reactant complex of the gas-phase ligand exchange Rh(EtCp)(chd) + AlH3 → RhH(chd) + AlH2(EtCp), singlet; chd: 1,3-cyclohexadiene / ωB97X-D3(BJ) / Al-C internuclear distance for the bond formed in going from reactants to products 2.84 angstrom / Al-C MBO (bond formed on reaction) 0.18
transition state of the gas-phase ligand exchange Rh(CH2CHCH2)3 + Al(N(CH3)2)3 → Rh(CH2CHCH2)2(N(CH3)2) + Al(CH2CHCH2)(N(CH3)2)2, singlet channel, step 1 out of 2 / ωB97X-D3(BJ) / Al-C internuclear distance for the bond formed in going from reactants to products 2.68 angstrom / Al-C MBO (bond formed on reaction) 0.35
entrance-channel complex of the gas-phase GaH2(C2H5) + AlH3 → GaH3 + AlH2(C2H5) exchange reaction, multiplicity = 1 / ωB97X-D3(BJ) / Al-C internuclear distance for the bond formed in going from reactants to products 3.87 angstrom / Al-C MBO (bond formed on reaction) 0.00
gas-phase TS for protolytic formation of Al(CH3O)2Cl from Al(CH3O)(CH3)Cl and CH3OH with release of CH4, singlet-state reaction / ωB97X-D3(BJ) / length of the breaking Al–C bond 2.09 angstrom / Al-C Mayer bond order (breaking bond) 0.71 / length of the breaking H–O bond 1.22 angstrom / H-O Mayer bond order (breaking bond) 0.41 / d(Al–O) of the forming bond 1.82 angstrom / Mayer bond order of the incipient Al···O bond 0.72
the reactant complex of the gas-phase ligand exchange NiCp(NO) + Al(CH3)3 → Ni(CH3)(NO) + Al(CH3)2Cp, singlet / ωB97X-D3(BJ) (remark: spin-contaminated) / Al-C internuclear distance for the bond formed in going from reactants to products 3.19 angstrom / Al-C MBO (bond formed on reaction) 0.10
the gas-phase ligand exchange AlH2(CH3) + SiH4 → AlH3 + SiH3CH3 / ωB97X-D3(BJ) / bond length r(Al–C) (reactant 1, reacting bond) 1.95 angstrom / Al–C Mayer bond order in the first reactant (reacting bond) 1.07 / Hirshfeld charge of Al in the first reactant 0.52 e / Si–H interatomic distance for the bond undergoing reaction in the second reactant 1.48 angstrom / BO_Mayer(Si–H) of the reacting bond in reactant 2 0.96 / silicon partial charge in reactant 2 (Hirshfeld scheme) 0.29 e
vapor-phase protonolysis of Al(CH3CH(CH3)O)(CH3O)(CH3) with CH3OH, yielding Al(CH3CH(CH3)O)(CH3O)2 + CH4 / ωB97X-D3(BJ) / bond length r(Al–C) (reactant 1, reacting bond) 1.94 angstrom / Al–C Mayer bond order in the first reactant (reacting bond) 1.12 / Hirshfeld charge of Al in the first reactant 0.64 e / H–O interatomic distance for the bond undergoing reaction in the second reactant 0.96 angstrom / BO_Mayer(H–O) of the reacting bond in reactant 2 0.98
gas-phase conversion of AlH(CH3)(OH) to AlH(OH)2 via protonolysis by H2O with release of CH4 / ωB97X-D3(BJ) / bond length r(Al–C) (reactant 1, reacting bond) 1.94 angstrom / Al–C Mayer bond order in the first reactant (reacting bond) 1.09 / Hirshfeld charge of Al in the first reactant 0.59 e / H–O interatomic distance for the bond undergoing reaction in the second reactant 0.96 angstrom / BO_Mayer(H–O) of the reacting bond in reactant 2 1.00
the product complex of the gas-phase reaction Al(CH3CH(CH3)O)(CH3)2 + Si(OH)3(Si(OH)3) → Al(CH3CH(CH3)O)(Si(OH)3)(CH3) + Si(OH)3(CH3), singlet; second reactant: a molecular model of an oxygen vacancy, which is an Si-Si bond; surface modeled: silica / ωB97X-D3(BJ) / length of the Al–C bond that is cleaved in the reaction 4.71 angstrom / MBO of the Al–C bond that breaks in the reaction 0.00 / length of the Si-Si bond cleaved in the reaction 3.70 angstrom / Mayer bond order of the Si-Si bond cleaved in the reaction 0.00 / Al-Si internuclear distance for the bond formed in going from reactants to products 2.47 angstrom / Al-Si MBO (bond formed on reaction) 0.84